Simulation summary

| crystal | symmetry | system | functional | remark | result |
|---|---|---|---|---|---|
| monoclinic HfO2 | P21/c | vacancy of O, charge +1, spin 1/2, on the O site with 3 Hf at a mean 2.08 Å, about C1 symmetry, nucleus: Hf with 6 O at 2.03 to 2.22 Å, 3.44 Å from the atom with the most spin | DD-PBE0 on HSE06 geometries | - | Voronoi spin population of the atom 0.186 electrons |
| silicon | - | vanadium interstitial defect, charge +1, spin 2, about D2d symmetry, nucleus: Si with 4 Si at 2.33 to 2.35 Å, 4.81 Å from the atom with the most spin, mean of 4 alike | HSE06 | the ground state is unsure | Voronoi spin population of the atom 0.013 electrons; site-projected net spin of s character (PAW sphere) 0.002 electrons; net p-electron spin within the atom's projector augmented-wave sphere -0.001 electrons; d-projected spin magnetization within the atom's PAW sphere 0.002 electrons |
| low quartz (silica) | - | B_Si, charge 0, spin 1/2, about C1 symmetry, nucleus: Si with 4 O at 1.61 to 1.62 Å, 3.54 Å from the atom with the most spin | PBEsol on HSE06 geometries | - | Voronoi spin population of the atom 0.000 electrons |
| 4H-silicon carbide | - | C_i–O_i complex, 4H polytype, charge -1, spin 1/2, about Cs symmetry, nucleus: Si with 4 C at 1.76 to 1.89 Å, 1.76 Å from the atom with the most spin | PBEsol on HSE06 geometries | - | Voronoi spin population of the atom 0.015 electrons |